Computed values

HSE06+D3 run on Al₂GeTe (I-42d, No. 122) finished: theoretical least direct gap = 1.56 eV, density = 4.10 g/cm³, energy above competing phases = 25 meV/atom